Simulation summary

Within r2SCAN+rVV10, the reaction SiH4(g) + H* → SiH3* + H2(g) (exchange with a surface group; the molecule's Si atom gives one of its own H atoms to the leaving group, and takes the surface's) at a surface Si atom at a step's edge on H-terminated Si(001)-(2×1) with nonrebonded SB steps (surface supercell of 4.73 nm²) is found to have a bond distance of the new Si-Si bond in the product state of 2.35 Å and a length of the newly formed Si-H bond in the product of 1.48 Å.